Relaxed structures from a DFT study of Pd on Zn's site in Zn4SeS3 (P-43m)

They can include metastable forms and reference structures, such as a clean host or a free molecule. Learned potentials proposed many of the starting structures, and made any amorphous part.

A periodic cell (PdS36Se12Zn47, charge -1, atomic moments summing to 0.8 μB), relaxed in r2SCAN:
96
Lattice="5.4591 10.9182 5.4591 5.4591 5.4591 -10.9182 -5.4591 10.9182 -5.4591" pbc="T T T"
Pd 1.394 18.222 -14.977
S 0 13.673 -13.653
S 2.717 21.798 -13.653
S 2.733 16.385 -13.639
Zn 4.068 12.284 -12.306
Zn 1.454 15.003 -12.34
Zn 4.036 17.727 -12.335
Zn 4.037 23.222 -12.336
Se 5.506 5.567 -10.867
Se 5.455 10.863 -10.916
S 2.747 13.631 -10.923
Se 0.005 16.359 -10.916
Se 5.468 16.373 -10.905
S 2.724 19.092 -10.918
Se 5.452 21.843 -10.92
Zn 4.028 9.49 -9.495
Zn 1.418 12.319 -9.541
Zn 6.846 12.274 -9.527
Zn -1.405 14.975 -9.531
Zn 4.067 14.956 -9.53
Zn 1.395 17.761 -9.525
Zn 6.864 17.772 -9.51
Zn 4.046 20.43 -9.537
Zn 6.854 23.26 -9.52
S 2.704 10.928 -8.182
S 5.457 13.621 -8.188
S 0.034 13.658 -8.235
S 2.735 16.363 -8.199
S 8.181 16.366 -8.191
S 5.445 19.103 -8.198
S 2.725 21.835 -8.193
S 8.177 21.833 -8.195
S 5.279 8.219 -8.046
Zn 1.384 9.516 -6.859
Zn 6.821 9.474 -6.862
Zn -1.331 12.287 -6.928
Zn 4.049 12.296 -6.853
Zn 1.39 14.978 -6.867
Zn 6.848 14.963 -6.869
Zn 4.053 17.764 -6.871
Zn 1.384 20.43 -6.876
Zn 6.84 20.434 -6.869
Zn 4.06 23.252 -6.883
Zn 3.985 6.825 -6.782
Zn 9.528 17.75 -6.846
S -2.594 13.681 -5.632
S -2.738 8.214 -5.454
Se -0.005 10.901 -5.45
S 2.714 13.641 -5.463
S 8.195 13.656 -5.462
Se 0.011 16.383 -5.45
Se 5.454 16.37 -5.461
S 2.725 19.105 -5.475
S 8.168 19.105 -5.476
Se 5.448 21.845 -5.47
S 2.678 8.197 -5.42
Se 5.463 10.924 -5.444
Zn 4.044 9.52 -4.067
Zn 1.387 12.303 -4.059
Zn 6.865 12.332 -4.055
Zn -1.408 14.936 -4.09
Zn 4.039 14.972 -4.071
Zn 9.552 15.036 -4.094
Zn 6.864 17.777 -4.056
Zn 4.055 20.428 -4.075
Zn 1.371 6.859 -4.038
Zn -1.426 9.545 -3.999
Zn 1.398 17.793 -4.048
S 2.73 5.468 -2.751
S -0.008 8.173 -2.706
S 5.448 8.183 -2.741
S 2.714 10.905 -2.718
S -0.006 13.633 -2.729
S 5.439 13.645 -2.729
S 2.721 16.377 -2.73
S 8.165 16.365 -2.723
S -0.008 19.116 -2.718
S 5.449 19.099 -2.734
S 2.733 21.824 -2.749
Zn 1.416 4.031 -1.427
Zn 4.06 6.835 -1.405
Zn 1.386 9.495 -1.386
Zn 4.042 12.304 -1.399
Zn 1.377 14.972 -1.41
Zn 6.84 14.969 -1.401
Zn 4.033 17.793 -1.393
Zn 1.363 20.495 -1.361
S 2.727 8.162 0.003
Se 5.452 10.909 -0.003
S 2.715 13.644 -0.01
S 8.179 13.64 -0.006
Se 5.444 16.384 -0.007
Zn 4.045 9.505 1.393
Zn 6.859 12.316 1.408
Zn 4.044 14.975 1.386
S 5.439 13.646 2.711

A periodic cell (PdS36Se12Zn47, charge +1, atomic moments summing to 2.4 μB), relaxed in r2SCAN:
96
Lattice="5.4591 10.9182 5.4591 5.4591 5.4591 -10.9182 -5.4591 10.9182 -5.4591" pbc="T T T"
Zn 1.372 14.948 -12.302
S 2.732 13.646 -10.923
Se 0.003 16.382 -10.919
S 2.727 19.1 -10.92
Zn 4.033 9.526 -9.537
Zn 1.402 12.309 -9.519
Zn -1.412 14.972 -9.536
Zn 4.053 14.982 -9.519
Zn 1.405 17.777 -9.504
Zn 6.868 17.782 -9.507
Zn 4.058 20.435 -9.524
S 2.729 10.916 -8.183
S 5.454 13.648 -8.194
S 0.001 13.657 -8.203
S 2.728 16.377 -8.184
S 5.453 19.105 -8.192
S 2.726 21.827 -8.193
S 5.452 24.557 -8.189
S 5.419 8.212 -8.142
Zn 1.384 9.512 -6.871
Zn -1.371 12.295 -6.898
Zn 4.057 12.325 -6.859
Zn 1.395 14.981 -6.862
Zn 6.843 14.979 -6.863
Zn 4.059 17.777 -6.856
Zn 1.388 20.434 -6.866
Zn 6.847 20.432 -6.869
Zn 4.046 23.221 -6.862
Zn 4.019 6.834 -6.832
Zn 6.879 9.536 -6.84
S 2.716 8.196 -5.458
Se -5.449 10.922 -5.451
Se 0 10.921 -5.458
Se 5.461 10.926 -5.459
S 2.72 13.647 -5.465
S -2.683 13.674 -5.503
S 8.193 13.657 -5.464
Se 0.002 16.386 -5.456
Se 5.455 16.377 -5.457
S 2.719 19.104 -5.467
S 8.183 19.101 -5.458
Se 5.458 21.835 -5.462
Zn 1.401 6.849 -4.056
Zn -1.382 9.489 -4.086
Zn 4.058 9.521 -4.065
Zn 1.412 12.316 -4.055
Zn 4.051 14.973 -4.071
Zn 6.847 17.775 -4.054
Zn 4.051 20.428 -4.078
Zn 6.87 12.321 -4.048
Pd -4.026 12.381 -4.03
Zn -1.38 14.996 -4.042
Zn 9.5 14.963 -4.039
Zn 1.411 17.782 -4.047
S 2.739 5.459 -2.73
S -0.003 8.184 -2.728
S 5.453 8.189 -2.737
S -2.72 10.896 -2.719
S 2.733 10.916 -2.732
S -0.001 13.642 -2.733
S 5.452 13.644 -2.739
S -2.722 16.381 -2.723
S 2.724 16.368 -2.733
S 8.181 16.375 -2.731
S -0.005 19.116 -2.726
S 5.446 19.108 -2.734
S 2.731 21.836 -2.736
Zn 1.382 4.07 -1.428
Zn -1.404 6.844 -1.404
Zn 4.062 6.867 -1.4
Zn 1.399 9.521 -1.407
Zn -1.378 12.327 -1.38
Zn 4.059 12.316 -1.402
Zn 1.395 14.976 -1.401
Zn 6.841 14.968 -1.407
Zn -1.385 17.776 -1.384
Zn 4.058 17.761 -1.412
Zn 1.422 20.421 -1.42
Se 0.01 5.456 0.009
S 2.725 8.19 -0.005
Se 0.006 10.914 0.004
Se 5.458 10.92 -0.003
S 2.724 13.643 -0.006
S 8.184 13.648 -0.011
Se 0.006 16.373 0.007
Se 5.458 16.375 0.001
S 2.73 19.1 -0.007
Zn 1.411 6.867 1.41
Zn 4.056 9.521 1.385
Zn 6.864 12.315 1.389
Zn 4.047 14.972 1.386
Zn 1.406 17.77 1.405
S 2.736 10.911 2.736
S 5.46 13.643 2.721
S 2.728 16.37 2.727
Zn 4.044 12.336 4.042

A periodic cell (PdS18Se6Zn23, charge +2, net moment 2 μB), relaxed in HSE06:
48
Lattice="-5.4591 -5.4591 5.4591 -5.4591 5.4591 5.4591 -5.4591 0 -10.9182" pbc="T T T"
Zn -6.878 -1.404 -9.446
Zn -6.916 1.338 -6.802
S -8.19 -2.754 -5.525
Se -5.461 -0.022 -5.451
Se -10.842 -5.355 -5.392
S -8.193 2.729 -5.45
Zn -9.517 1.375 -4.061
Pd -9.45 -3.988 -4.005
Zn -6.847 -1.406 -4.017
S -10.972 -2.765 -2.742
S -8.191 -0.018 -2.734
S -2.698 -0.002 -2.695
S -10.902 2.733 -2.738
S -5.462 2.715 -2.724
Zn -12.266 1.341 -1.471
Zn -6.827 -4.016 -1.374
Zn -14.901 -1.403 -1.421
Zn -9.474 -1.408 -1.388
Zn -4.061 -1.388 -1.389
Zn -6.855 1.388 -1.393
Zn -9.539 4.008 -1.349
S -8.207 -2.757 0.003
Se -10.915 -0.02 -0.019
Se -5.466 -0.002 0.007
S -8.17 2.728 0.007
Zn -9.517 -4.076 1.432
Zn -12.267 -1.45 1.369
Zn -6.881 -1.389 1.386
Zn -9.498 1.389 1.395
Zn -4.102 1.419 1.404
Zn -6.853 4.069 1.405
S -5.463 -2.735 2.697
S -13.644 -0.038 2.73
S -8.184 0.004 2.731
S -2.749 0.008 2.729
S -10.903 2.722 2.722
S -5.456 2.776 2.775
Zn -6.897 -3.97 4.025
Zn -9.527 -1.388 4.037
Zn -4.13 -1.376 4.004
Zn -6.862 1.403 4.057
Se -10.923 -0.006 5.445
S -8.222 -2.73 5.458
Se -5.46 -0.002 5.455
S -8.142 2.774 5.46
Zn -6.904 -1.379 6.789
Zn -9.518 1.425 6.81
S -8.192 0.007 8.154

A periodic cell (PdS18Se6Zn23, charge +1, net moment 3 μB), relaxed in HSE06:
48
Lattice="-5.4591 -5.4591 5.4591 -5.4591 5.4591 5.4591 -5.4591 0 -10.9182" pbc="T T T"
Zn -6.882 -1.419 -9.49
Zn -6.879 1.371 -6.838
S -8.166 -2.707 -5.481
Se -5.455 -0.005 -5.46
S -8.188 2.729 -5.462
Zn -9.515 1.391 -4.061
Pd -9.49 -4.037 -4.046
Zn -6.836 -1.384 -4.025
S -10.929 -2.717 -2.717
S -8.185 0.003 -2.729
S -2.72 0 -2.719
S -10.915 2.73 -2.734
S -5.457 2.726 -2.727
Zn -6.836 -4.03 -1.382
Zn -14.949 -1.419 -1.423
Zn -9.481 -1.387 -1.381
Zn -4.059 -1.39 -1.392
Zn -12.296 1.373 -1.428
Zn -6.852 1.4 -1.394
Zn -9.537 4.029 -1.374
S -8.189 -2.737 0.007
Se -10.917 -0.005 -0.007
Se -5.461 0.001 0.002
S -8.18 2.73 0.002
Zn -9.514 -4.063 1.411
Zn -12.289 -1.429 1.377
Zn -6.862 -1.391 1.399
Zn -9.509 1.397 1.399
Zn -4.076 1.403 1.399
Zn -6.858 4.066 1.401
S -5.459 -2.737 2.719
S -13.632 -0.019 2.742
S -8.187 0.003 2.728
S -2.732 0 2.729
S -10.905 2.728 2.729
S -5.463 2.739 2.737
Zn -6.881 -4.022 4.041
Zn -4.098 -1.382 4.032
Zn -9.519 -1.391 4.051
Zn -6.862 1.399 4.057
S -8.202 -2.732 5.459
Se -10.922 -0.003 5.451
Se -5.458 0.002 5.459
S -8.179 2.736 5.456
Se -5.46 5.455 5.456
Zn -6.882 -1.385 6.823
Zn -9.522 1.403 6.841
S -8.19 -0.001 8.18

A periodic cell (PdS18Se6Zn23, net moment 2 μB), relaxed in HSE06 with forces of up to 0.23 eV/Å left:
48
Lattice="-5.4591 -5.4591 5.4591 -5.4591 5.4591 5.4591 -5.4591 0 -10.9182" pbc="T T T"
Zn -6.834 -1.367 -9.512
Zn -6.94 1.362 -6.781
S -8.062 -2.75 -5.583
Se -10.91 -0.052 -5.453
Se -5.451 -0.006 -5.452
Se -10.859 -5.394 -5.4
S -8.227 2.734 -5.42
Zn -6.839 -1.434 -4.077
Zn -9.519 1.363 -4.057
Pd -9.504 -3.819 -4.042
S -10.881 2.738 -2.767
S -8.194 -0.052 -2.739
S -2.714 -0.001 -2.722
S -5.477 2.732 -2.742
S -11.05 -2.742 -2.61
Zn -12.238 1.36 -1.479
Zn -6.869 -4.067 -1.416
Zn -14.971 -1.367 -1.374
Zn -9.534 -1.436 -1.389
Zn -4.046 -1.401 -1.392
Zn -6.87 1.379 -1.418
Zn -9.514 4.085 -1.423
S -8.183 -2.745 0.005
Se -10.899 -0.004 0.006
Se -5.459 0.001 -0.004
S -8.186 2.734 -0.023
Zn -9.52 -4.062 1.406
Zn -12.334 -1.374 1.397
Zn -6.86 -1.397 1.395
Zn -9.508 1.407 1.397
Zn -4.069 1.407 1.403
Zn -6.856 4.048 1.399
S -5.467 -2.74 2.718
S -13.685 0.044 2.684
S -8.185 0.001 2.731
S -2.747 -0.004 2.729
S -10.902 2.724 2.741
S -5.452 2.741 2.756
Zn -9.53 -1.403 4.049
Zn -4.047 -1.436 4.045
Zn -6.846 -4.063 4.073
Zn -6.84 1.379 4.076
S -8.203 -2.737 5.447
Se -10.926 -0.002 5.452
S -8.157 2.738 5.466
Zn -9.517 1.407 6.845
Zn -6.879 -1.428 6.868
S -8.195 0.001 8.17

A periodic cell (PdS18Se6Zn23, charge -1, net moment 1 μB), relaxed in HSE06 with forces of up to 0.11 eV/Å left:
48
Lattice="-5.4591 -5.4591 5.4591 -5.4591 5.4591 5.4591 -5.4591 0 -10.9182" pbc="T T T"
Zn -6.791 -1.339 -9.544
Zn -9.493 -1.438 -6.873
Zn -6.931 1.36 -6.785
S -8.049 -2.724 -5.62
Se -10.908 -0.053 -5.45
Se -5.445 -0.029 -5.46
Se -10.86 -5.349 -5.41
S -8.216 2.736 -5.416
Pd -9.513 -3.662 -4.056
Zn -6.85 -1.457 -4.092
Zn -9.514 1.37 -4.056
Zn -12.335 -1.438 -4.037
S -10.869 2.743 -2.76
S -8.188 -0.055 -2.738
S -2.727 -0.021 -2.741
S -5.446 2.703 -2.741
S -11.079 -2.723 -2.598
Zn -12.229 1.365 -1.466
Zn -9.551 -1.455 -1.404
Zn -4.044 -1.418 -1.396
Zn -6.863 1.368 -1.419
Zn -9.46 4.08 -1.422
Zn -14.999 -1.342 -1.339
S -8.179 -2.749 -0.001
Se -10.898 -0.023 0.019
Se -5.451 -0.01 -0.001
S -8.176 2.695 0.01
Zn -9.515 -4.081 1.382
Zn -12.34 -1.375 1.444
Zn -6.862 -1.41 1.394
Zn -9.517 1.387 1.411
Zn -4.053 1.406 1.402
Zn -6.842 4.035 1.402
S -5.472 -2.737 2.72
S -13.632 0.002 2.741
S -8.178 -0.011 2.742
S -2.739 -0.007 2.713
S -10.91 2.712 2.748
S -5.441 2.726 2.755
Zn -12.327 1.344 4.05
Zn -6.841 -4.105 4.069
Zn -9.528 -1.415 4.059
Zn -6.834 1.381 4.086
S -8.192 -2.745 5.44
Se -10.892 -0.005 5.484
S -8.159 2.734 5.475
Zn -9.5 1.41 6.874
S -8.191 -0.004 8.189

A periodic cell (PdS18Se6Zn23, charge -2), relaxed in HSE06 with forces of up to 0.12 eV/Å left:
48
Lattice="-5.4591 -5.4591 5.4591 -5.4591 5.4591 5.4591 -5.4591 0 -10.9182" pbc="T T T"
Zn -6.877 1.378 -6.872
S -8.161 -2.709 -5.595
Se -5.491 -0.041 -5.453
S -8.236 2.703 -5.489
Se -10.81 -5.343 -5.349
Zn -6.96 -1.503 -4.069
Zn -9.535 1.391 -4.079
Pd -9.017 -3.607 -3.551
S -10.938 2.7 -2.77
S -5.439 2.686 -2.753
S -11.065 -2.713 -2.716
S -8.197 0.004 -2.743
S -2.72 -0.018 -2.747
Zn -7.042 -4.016 -1.58
Zn -9.53 -1.515 -1.52
Zn -4.045 -1.416 -1.414
Zn -12.332 1.378 -1.419
Zn -6.871 1.392 -1.421
Zn -9.549 4.016 -1.401
S -8.202 -2.726 0.014
Se -10.903 -0.045 -0.039
Se -5.467 -0.017 -0.015
S -8.197 2.679 0.018
Zn -9.523 -4.107 1.362
Zn -12.324 -1.44 1.359
Zn -6.872 -1.415 1.402
Zn -9.558 1.356 1.388
Zn -4.055 1.405 1.376
Zn -6.848 4.061 1.357
S -5.492 -2.746 2.722
S -8.204 -0.016 2.736
S -2.742 -0.006 2.672
S -10.9 2.729 2.722
S -5.467 2.721 2.708
S -13.62 -0.2 2.756
Zn -4.042 -1.415 4.023
Zn -6.808 -4.148 4.112
Zn -9.57 -1.4 4.065
Zn -6.857 1.39 4.057
Zn -4.148 4.117 4.113
S -8.206 -2.739 5.412
Se -5.473 -0.037 5.444
Se -10.983 0.053 5.397
S -8.194 2.714 5.456
Zn -9.562 1.383 6.841
Zn -6.795 4.113 6.778
Zn -6.904 -1.41 6.868
S -8.248 -0.002 8.172

A periodic cell (PdS18Se6Zn23, charge +4), relaxed in HSE06:
48
Lattice="-5.4591 -5.4591 5.4591 -5.4591 5.4591 5.4591 -5.4591 0 -10.9182" pbc="T T T"
Zn -6.916 -1.434 -9.422
Zn -6.94 1.32 -6.78
Se -5.449 -0.005 -5.456
S -8.187 -2.774 -5.421
Se -10.907 -0.002 -5.441
S -8.191 2.747 -5.449
Se -10.826 -5.324 -5.341
Pd -9.447 -3.982 -3.967
Zn -6.811 -1.372 -3.965
Zn -9.509 1.39 -4.047
S -10.929 -2.76 -2.76
S -8.176 0.005 -2.721
S -2.69 0.005 -2.686
S -5.454 2.722 -2.71
S -10.902 2.754 -2.727
Zn -12.241 1.326 -1.477
Zn -6.788 -3.96 -1.362
Zn -14.894 -1.423 -1.444
Zn -9.416 -1.393 -1.369
Zn -4.045 -1.362 -1.369
Zn -6.838 1.407 -1.373
Zn -9.542 4.002 -1.335
S -8.194 -2.758 0.019
Se -10.896 -0.011 -0.015
Se -5.466 0.003 0.016
S -8.155 2.754 0.003
Zn -12.222 -1.482 1.342
Zn -6.865 -1.38 1.403
Zn -9.456 1.407 1.404
Zn -4.117 1.423 1.427
Zn -6.851 4.087 1.413
Zn -9.5 -4.068 1.457
S -5.457 -2.746 2.714
S -13.619 0.027 2.692
S -8.173 0.004 2.739
S -2.752 0.003 2.744
S -10.866 2.736 2.724
S -5.468 2.788 2.778
Zn -6.934 -3.937 4.015
Zn -9.519 -1.372 4.038
Zn -4.158 -1.372 4.007
Zn -6.863 1.411 4.052
Se -10.927 0.009 5.441
S -8.237 -2.731 5.48
S -8.138 2.769 5.458
Zn -6.939 -1.344 6.77
Zn -9.518 1.444 6.807
S -8.205 0.027 8.168

A periodic cell (PdS18Se6Zn23, charge +3, net moment 1 μB), relaxed in HSE06:
48
Lattice="-5.4591 -5.4591 5.4591 -5.4591 5.4591 5.4591 -5.4591 0 -10.9182" pbc="T T T"
Zn -6.896 -1.412 -9.433
S -8.209 -0.003 -8.162
Zn -6.959 1.324 -6.751
S -8.121 -2.803 -5.479
Se -10.902 -0.018 -5.436
Se -5.453 -0.008 -5.444
S -8.205 2.753 -5.432
Se -10.819 -5.336 -5.349
Pd -9.467 -3.908 -3.996
Zn -6.812 -1.39 -3.977
Zn -9.51 1.381 -4.048
S -10.975 -2.788 -2.686
S -8.183 -0.014 -2.728
S -2.688 0.006 -2.686
S -5.469 2.736 -2.72
S -10.888 2.758 -2.74
Zn -12.22 1.325 -1.499
Zn -6.804 -3.964 -1.366
Zn -14.906 -1.402 -1.423
Zn -9.438 -1.402 -1.367
Zn -4.043 -1.369 -1.368
Zn -6.846 1.396 -1.388
Zn -9.539 4.039 -1.359
S -8.191 -2.751 0.026
Se -10.893 -0.01 -0.018
Se -5.461 0.01 0.014
S -8.162 2.76 -0.014
Zn -12.252 -1.436 1.354
Zn -6.86 -1.375 1.404
Zn -9.466 1.407 1.395
Zn -4.109 1.414 1.428
Zn -6.85 4.078 1.41
Zn -9.505 -4.061 1.454
S -5.45 -2.745 2.712
S -8.174 0.013 2.74
S -13.663 0.067 2.67
S -10.865 2.733 2.731
S -5.463 2.783 2.782
Zn -6.913 -3.946 4.025
Zn -9.518 -1.379 4.041
Zn -4.13 -1.395 4.029
Zn -6.851 1.4 4.07
Se -10.932 0.007 5.435
S -8.231 -2.735 5.476
S -8.135 2.771 5.466
Zn -6.921 -1.376 6.788
Zn -9.512 1.43 6.809
S -8.191 0.012 8.165

A periodic cell (PdS18Se6Zn23, charge +2), relaxed in HSE06:
48
Lattice="-5.4591 -5.4591 5.4591 -5.4591 5.4591 5.4591 -5.4591 0 -10.9182" pbc="T T T"
Zn -6.86 -1.368 -9.441
S -8.218 -0.017 -8.141
Zn -6.996 1.321 -6.704
S -8.032 -2.852 -5.558
Se -10.893 -0.065 -5.43
Se -5.462 -0.012 -5.424
S -8.233 2.759 -5.402
Se -10.802 -5.301 -5.329
Pd -9.499 -3.718 -4.031
Zn -6.805 -1.441 -4.013
Zn -9.508 1.354 -4.045
S -10.861 2.758 -2.766
S -8.19 -0.069 -2.737
S -2.689 0.011 -2.684
S -11.049 -2.841 -2.592
Zn -12.176 1.316 -1.539
Zn -6.822 -3.978 -1.382
Zn -9.474 -1.452 -1.365
Zn -14.915 -1.361 -1.39
Zn -4.035 -1.375 -1.359
Zn -6.866 1.385 -1.411
Zn -9.543 4.096 -1.396
S -8.181 -2.755 0.04
Se -10.876 -0.016 -0.025
Se -5.464 0.022 0.01
S -8.171 2.778 -0.04
Zn -12.301 -1.37 1.359
Zn -6.852 -1.376 1.408
Zn -9.466 1.411 1.38
Zn -4.1 1.41 1.445
Zn -6.849 4.073 1.408
Zn -9.522 -4.055 1.454
S -13.737 0.162 2.617
S -5.447 -2.754 2.707
S -10.959 -2.699 2.727
S -8.168 0.021 2.74
S -10.851 2.725 2.744
S -5.456 2.789 2.796
Zn -6.89 -3.964 4.043
Zn -4.088 -1.454 4.048
Zn -9.523 -1.38 4.038
Zn -6.829 1.385 4.09
Se -10.936 0.009 5.43
S -8.236 -2.742 5.468
S -8.116 2.774 5.479
Zn -6.898 -1.437 6.823
Zn -9.498 1.415 6.81
S -8.171 -0.008 8.153

A periodic cell (PdS18Se6Zn23, charge +1, net moment 1 μB), relaxed in HSE06:
48
Lattice="-5.4591 -5.4591 5.4591 -5.4591 5.4591 5.4591 -5.4591 0 -10.9182" pbc="T T T"
Zn -6.829 -1.343 -9.479
Zn -7.001 1.317 -6.718
S -8.05 -2.848 -5.61
Se -10.842 -5.284 -5.387
Se -10.902 -0.08 -5.444
Se -5.477 -0.037 -5.437
S -8.237 2.76 -5.404
Pd -9.528 -3.677 -4.068
Zn -9.516 1.349 -4.059
Zn -6.834 -1.478 -4.048
S -10.856 2.76 -2.775
S -8.202 -0.083 -2.748
S -2.715 -0.004 -2.714
S -5.502 2.74 -2.743
S -11.077 -2.841 -2.597
Zn -12.176 1.313 -1.544
Zn -6.837 -4.039 -1.384
Zn -9.508 -1.477 -1.383
Zn -4.045 -1.394 -1.381
Zn -14.946 -1.343 -1.376
Zn -6.875 1.369 -1.422
Zn -9.503 4.109 -1.42
S -8.19 -2.766 0.026
Se -10.887 -0.032 -0.024
Se -5.467 0.005 0
S -8.178 2.749 -0.037
Zn -9.542 -4.07 1.427
Zn -6.868 -1.389 1.393
Zn -12.337 -1.348 1.4
Zn -9.485 1.397 1.376
Zn -4.099 1.411 1.422
Zn -6.853 4.058 1.398
S -5.463 -2.749 2.691
S -8.176 0.009 2.736
S -2.766 -0.018 2.749
S -13.694 0.127 2.675
S -10.876 2.705 2.74
S -5.456 2.772 2.787
Zn -6.886 -4.012 4.031
Zn -4.071 -1.467 4.033
Zn -9.538 -1.394 4.034
Zn -6.833 1.377 4.088
S -8.235 -2.747 5.444
Se -10.914 -0.002 5.452
S -8.122 2.77 5.473
Zn -6.894 -1.466 6.838
Zn -9.494 1.414 6.822
S -8.171 -0.019 8.149

A periodic cell (PdS18Se6Zn23, charge +4), relaxed in DD-RSH-CAM with forces of up to 0.14 eV/Å left:
48
Lattice="-5.4591 -5.4591 5.4591 -5.4591 5.4591 5.4591 -5.4591 0 -10.9182" pbc="T T T"
Zn -6.916 -1.429 -9.418
Zn -6.945 1.319 -6.782
Se -5.455 -0.007 -5.458
S -8.198 -2.798 -5.398
Se -10.904 -0.005 -5.439
S -8.195 2.748 -5.45
Se -10.81 -5.29 -5.318
Zn -6.807 -1.37 -3.96
Zn -9.511 1.395 -4.046
Pd -9.443 -3.976 -3.939
S -10.936 -2.758 -2.773
S -8.177 0.007 -2.721
S -2.685 0 -2.68
S -5.455 2.716 -2.707
S -10.902 2.759 -2.726
Zn -12.241 1.322 -1.481
Zn -6.784 -3.945 -1.364
Zn -14.893 -1.415 -1.44
Zn -9.41 -1.398 -1.372
Zn -4.046 -1.365 -1.37
Zn -6.839 1.404 -1.371
Zn -9.54 4.012 -1.341
S -8.202 -2.767 0.025
Se -10.892 -0.014 -0.023
Se -5.468 -0.004 0.017
S -8.152 2.759 -0.004
Zn -12.211 -1.491 1.33
Zn -6.867 -1.389 1.401
Zn -9.445 1.404 1.396
Zn -4.13 1.424 1.437
Zn -6.851 4.085 1.412
Zn -9.502 -4.081 1.465
S -5.456 -2.751 2.71
S -13.601 0.035 2.674
S -8.169 -0.001 2.739
S -2.761 0 2.745
S -10.857 2.731 2.714
S -5.471 2.797 2.786
Zn -6.937 -3.93 4.015
Zn -9.519 -1.376 4.035
Zn -4.16 -1.382 4.011
Zn -6.857 1.406 4.052
Se -10.932 0.006 5.433
S -8.247 -2.737 5.485
S -8.129 2.774 5.452
Zn -6.951 -1.336 6.763
Zn -9.518 1.451 6.792
S -8.216 0.035 8.162

A periodic cell (PdS18Se6Zn23, charge +4), relaxed in DD-RSH-CAM with forces of up to 0.11 eV/Å left:
48
Lattice="-5.4591 -5.4591 5.4591 -5.4591 5.4591 5.4591 -5.4591 0 -10.9182" pbc="T T T"
Zn -6.891 -1.412 -9.415
Zn -6.959 1.332 -6.825
Se -5.474 -0.005 -5.486
S -8.193 2.732 -5.459
S -8.196 -2.818 -5.38
Se -10.894 -0.003 -5.419
Se -10.823 -5.322 -5.318
Zn -6.797 -1.381 -3.982
Zn -9.502 1.429 -4.029
Pd -9.471 -3.994 -3.916
S -10.988 -2.727 -2.784
S -8.16 -0.002 -2.709
S -2.678 0.005 -2.684
S -10.906 2.749 -2.707
Zn -6.779 -3.978 -1.381
Zn -14.9 -1.379 -1.396
Zn -9.446 -1.412 -1.381
Zn -4.021 -1.384 -1.395
Zn -12.249 1.325 -1.446
Zn -6.85 1.476 -1.395
Zn -9.528 4.039 -1.363
S -8.196 -2.772 -0.003
Se -10.865 -0.004 -0.014
Se -5.485 -0.031 0.002
S -8.153 2.781 0.002
Zn -12.204 -1.493 1.302
Zn -9.495 -4.1 1.43
Zn -6.888 -1.43 1.422
Zn -9.45 1.41 1.399
Zn -6.832 4.098 1.417
Zn -4.114 1.471 1.45
S -13.58 0.013 2.631
S -5.458 -2.752 2.726
S -10.895 -2.745 2.716
S -8.15 0.008 2.745
S -2.804 -0.025 2.734
S -10.855 2.739 2.719
S -5.461 2.802 2.802
Zn -6.911 -3.96 4.045
Zn -9.532 -1.375 4.018
Zn -4.15 -1.414 4.053
Zn -6.86 1.43 4.069
Se -10.913 0.008 5.436
S -8.255 -2.737 5.459
S -8.129 2.782 5.477
Zn -6.986 -1.332 6.768
Zn -9.517 1.44 6.814
S -8.209 0.034 8.18

A periodic cell (PdS18Se6Zn23, charge +3, net moment 1 μB), relaxed in DD-RSH-CAM with forces of up to 0.13 eV/Å left:
48
Lattice="-5.4591 -5.4591 5.4591 -5.4591 5.4591 5.4591 -5.4591 0 -10.9182" pbc="T T T"
Zn -6.891 -1.401 -9.431
Zn -6.967 1.31 -6.746
S -8.121 -2.817 -5.474
Se -10.898 -0.022 -5.44
Se -5.457 -0.008 -5.438
S -8.202 2.753 -5.435
Se -10.799 -5.326 -5.342
Zn -9.512 1.385 -4.053
Pd -9.468 -3.907 -4.002
Zn -6.81 -1.385 -3.968
S -10.965 -2.801 -2.685
S -8.191 -0.011 -2.729
S -2.684 0.004 -2.68
S -5.477 2.739 -2.721
S -10.889 2.757 -2.743
Zn -12.216 1.312 -1.515
Zn -6.8 -3.948 -1.354
Zn -14.893 -1.398 -1.428
Zn -9.438 -1.395 -1.357
Zn -4.042 -1.369 -1.362
Zn -6.851 1.394 -1.388
Zn -9.549 4.037 -1.353
S -8.201 -2.75 0.034
Se -10.893 0 -0.013
Se -5.467 0.007 0.015
S -8.165 2.763 -0.014
Zn -12.25 -1.435 1.348
Zn -6.865 -1.38 1.406
Zn -9.464 1.408 1.4
Zn -4.118 1.417 1.429
Zn -6.849 4.079 1.413
Zn -9.51 -4.068 1.463
S -5.447 -2.752 2.708
S -8.173 0.011 2.745
S -13.673 0.084 2.668
S -10.864 2.736 2.734
S -2.756 -0.005 2.753
S -5.457 2.788 2.788
Zn -6.911 -3.943 4.024
Zn -9.52 -1.382 4.038
Zn -4.134 -1.399 4.02
Zn -6.847 1.402 4.07
Se -10.937 0.003 5.431
S -8.232 -2.741 5.474
S -8.124 2.777 5.467
Zn -6.918 -1.383 6.777
Zn -9.509 1.43 6.794
S -8.19 0.008 8.149
